Computed values

LaTaN2O (Pbcm)
functional: r2SCAN meta-GGA
unit-cell parameter a: 5.694 Å
length of lattice vector b: 5.665 Å
lattice parameter c: 8.179 Å

CaSiSeO6 (P312)
functional: HSE06 hybrid DFT
unit-cell parameter a: 4.723 Å
lattice parameter c: 5.115 Å
crystallographic density Dx: 4.085 g cm⁻³
mean nearest-neighbour distance: 1.847 Å
average distance d_avg from Si to the 6 nearest atoms: 1.781 Å

BaTiO3 (Amm2), Sn(Ti), 1/8 substitution
functional: r2SCAN meta-GGA
unit-cell parameter a: 3.989 Å
length of lattice vector b: 5.726 Å
lattice parameter c: 5.747 Å
average nearest-neighbor distance at the 6-coordinate dopant site: 2.075 Å
atomic volume change ΔΩ/Ω0: 0.797 %

HfWO5 (Cc)
functional: r2SCAN meta-GGA
unit-cell parameter a: 13.02 Å
length of lattice vector b: 4.874 Å
lattice parameter c: 5.622 Å

In5GaP4Sb2 (Cm), Al substituting for In (site 2 of 5), 1 in 15
functional: r2SCAN meta-GGA
unit-cell parameter a: 15.85 Å
length of lattice vector b: 4.235 Å
lattice parameter c: 10.16 Å
average nearest-neighbor distance at the 4-coordinate dopant site: 2.557 Å
atomic volume change ΔΩ/Ω0: -1.132 %

Ag2Cd4Tl2S7Cl (Cm), far pair
functional: r2SCAN meta-GGA
unit-cell parameter a: 25.11 Å
length of lattice vector b: 8.396 Å
lattice parameter c: 8.370 Å
minimum distance between the two chlorine atoms: 5.106 Å

W4MoS6Te4, P(S) (site 2 of 6) in a sheet, 1/18 substitution
functional: r2SCAN meta-GGA
unit-cell parameter a: 3.335 Å
length of lattice vector b: 28.66 Å
separation of the outermost nuclei along the surface normal: 4.030 Å
average nearest-neighbor distance at the 3-coordinate dopant site: 2.408 Å
relative change in area per atom: 0.467 %

MnGa4 (R-3m)
functional: DFT (PBEsol)
unit-cell parameter a: 7.804 Å
lattice parameter c: 4.775 Å

Sr2Au4InSn3 (P-4m2)
functional: r2SCAN meta-GGA
unit-cell parameter a: 4.693 Å
lattice parameter c: 11.34 Å

Co2NiCuAl4 (P4mm), Mn(Ni), 1/4 substitution
functional: r2SCAN meta-GGA
remark: doubtful
unit-cell parameter a: 2.860 Å
lattice parameter c: 11.59 Å
average nearest-neighbor distance at the 8-coordinate dopant site: 2.472 Å
atomic volume change ΔΩ/Ω0: 0.285 %

YSc2GaN4 (Pm), Mg substituting for Sc (site 2 of 2), 1 in 8
functional: r2SCAN meta-GGA
unit-cell parameter a: 4.779 Å
length of lattice vector b: 3.593 Å
lattice parameter c: 6.444 Å
average nearest-neighbor distance at the 4-coordinate dopant site: 2.147 Å
atomic volume change ΔΩ/Ω0: -0.828 %

Ga7P2As3Sb2 (P1), Cd(Ga) (site 7 of 7), 1/14 substitution
functional: r2SCAN meta-GGA
unit-cell parameter a: 3.993 Å
length of lattice vector b: 5.812 Å
lattice parameter c: 14.81 Å
average nearest-neighbor distance at the 4-coordinate dopant site: 2.671 Å
atomic volume change ΔΩ/Ω0: 1.091 %

PtSSe (C2/m), As(Se) (site 1 of 2), 1/8 substitution
functional: r²SCAN+D3(BJ)
unit-cell parameter a: 20.93 Å
length of lattice vector b: 3.653 Å
lattice parameter c: 6.322 Å
average nearest-neighbor distance at the 3-coordinate dopant site: 2.481 Å
atomic volume change ΔΩ/Ω0: -4.042 %

FrNa2SbS4 (I-42m), P substituting for Sb, 1 in 4
functional: r2SCAN meta-GGA
unit-cell parameter a: 7.317 Å
lattice parameter c: 9.031 Å
average nearest-neighbor distance at the 4-coordinate dopant site: 2.060 Å
atomic volume change ΔΩ/Ω0: -2.139 %

WMo4Ni (P-1)
functional: r2SCAN meta-GGA
unit-cell parameter a: 3.173 Å
length of lattice vector b: 5.059 Å
lattice parameter c: 6.190 Å
crystallographic density Dx: 11.57 g cm⁻³
mean nearest-neighbour distance: 2.648 Å
average distance d_avg from Ni to the 14 nearest atoms: 2.861 Å

Ba2CuTeO6 (C2/m)
functional: r2SCAN meta-GGA
unit-cell parameter a: 10.27 Å
length of lattice vector b: 5.729 Å
lattice parameter c: 10.15 Å

Y2Al3Si2 (C2/m), Zr(Y), 1/8 substitution
functional: r2SCAN meta-GGA
unit-cell parameter a: 10.09 Å
length of lattice vector b: 4.017 Å
lattice parameter c: 6.583 Å
average nearest-neighbor distance at the 11-coordinate dopant site: 2.995 Å
atomic volume change ΔΩ/Ω0: -1.703 %

NbIrIn (P-62m)
functional: r2SCAN meta-GGA
unit-cell parameter a: 7.750 Å
lattice parameter c: 2.979 Å
crystallographic density Dx: 12.86 g cm⁻³
mean nearest-neighbour distance: 2.778 Å
closest atom–atom distance: 2.726 Å

RhNi4Cu15 (P4/mmm), Fe(Ni) (site 2 of 2), 12.5% Fe doping
functional: r2SCAN meta-GGA
unit-cell parameter a: 3.579 Å
lattice parameter c: 17.81 Å
average nearest-neighbor distance at the 12-coordinate dopant site: 2.531 Å
atomic volume change ΔΩ/Ω0: 0.641 %

HfMoSb4 (Cm), Bi(Sb) (next to 3 Hf and 2 Mo), 1/32 substitution
functional: r2SCAN meta-GGA
unit-cell parameter a: 10.32 Å
length of lattice vector b: 3.674 Å
lattice parameter c: 8.442 Å
average nearest-neighbor distance at the 5-coordinate dopant site: 2.992 Å
atomic volume change ΔΩ/Ω0: 0.237 %

Pd4Cu (I4/mmm), Ni substituting for Cu, 1 in 5
functional: r2SCAN meta-GGA
unit-cell parameter a: 2.759 Å
lattice parameter c: 18.73 Å
average nearest-neighbor distance at the 12-coordinate dopant site: 2.649 Å
atomic volume change ΔΩ/Ω0: -0.029 %

Zr4NbZn3 (P4/mmm), Cr(Nb), 1/4 substitution
functional: r2SCAN meta-GGA
unit-cell parameter a: 3.370 Å
lattice parameter c: 13.20 Å
average nearest-neighbor distance at the 14-coordinate dopant site: 3.068 Å
atomic volume change ΔΩ/Ω0: -1.111 %

Ti5Co4Cu (P4/mmm)
functional: r2SCAN meta-GGA
unit-cell parameter a: 3.007 Å
lattice parameter c: 14.99 Å
crystallographic density Dx: 6.599 g cm⁻³
mean nearest-neighbour distance: 2.594 Å
closest atom–atom distance: 2.586 Å

NiAl2O4 (I41/amd), Pt(Al), 1/8 substitution
functional: DFT (PBEsol)
unit-cell parameter a: 5.745 Å
lattice parameter c: 8.159 Å
average nearest-neighbor distance at the 6-coordinate dopant site: 2.038 Å
atomic volume change ΔΩ/Ω0: 2.423 %

Sr2CaMoN4 (Pmn21)
functional: r2SCAN meta-GGA
unit-cell parameter a: 7.678 Å
length of lattice vector b: 6.890 Å
lattice parameter c: 5.569 Å

Ti4PdS8 (F-43m)
functional: r2SCAN meta-GGA
unit-cell parameter a: 10.02 Å

Pb2Sn4S3Se3 (P3m1), In(Sn) (site 4 of 4), 1/12 substitution
functional: r2SCAN meta-GGA
unit-cell parameter a: 4.212 Å
lattice parameter c: 20.68 Å
average nearest-neighbor distance at the 6-coordinate dopant site: 2.997 Å
atomic volume change ΔΩ/Ω0: 0.017 %

Ta6AlGe (Pm-3), Sb substituting for Ge, 1 in 4
functional: r2SCAN meta-GGA
unit-cell parameter a: 5.181 Å
average nearest-neighbor distance at the 12-coordinate dopant site: 2.958 Å
atomic volume change ΔΩ/Ω0: 1.071 %

rock-salt TiC (Fm-3m), Pd substituting for Ti, 1 in 16
functional: r2SCAN meta-GGA
unit-cell parameter a: 4.331 Å
average nearest-neighbor distance at the 6-coordinate dopant site: 2.201 Å
atomic volume change ΔΩ/Ω0: 0.258 %

Ta3W3Al2 (R32)
functional: r2SCAN meta-GGA
unit-cell parameter a: 7.191 Å
lattice parameter c: 8.759 Å
crystallographic density Dx: 14.58 g cm⁻³
mean nearest-neighbour distance: 2.609 Å
average distance d_avg from Ta to the 14 nearest atoms: 2.952 Å

Ti3Ir4In (P4/mmm), Cd substituting for In, 1 in 4
functional: r2SCAN meta-GGA
unit-cell parameter a: 4.151 Å
lattice parameter c: 7.099 Å
average nearest-neighbor distance at the 12-coordinate dopant site: 2.828 Å
atomic volume change ΔΩ/Ω0: -0.154 %

Ca2SnO4 (Pbam), H(O) (5-fold site), 1/32 substitution
functional: r2SCAN meta-GGA
unit-cell parameter a: 5.755 Å
length of lattice vector b: 9.700 Å
lattice parameter c: 3.285 Å
⟨dNN⟩ at the dopant site: 2.011 Å
atomic volume change ΔΩ/Ω0: 0.602 %